First-principles data

DFT (PBEsol) run on SmCo2Al3 (space group P6/mmm), +1% biaxial strain in the (0001) plane finished: perpendicular strain ε_⊥ along the (0001) normal = -0.926 %
LAK run on Zr2CSi (space group Pmmn) finished: N(E) within ~0.2 eV of E_F = 0.209 states/eV per atom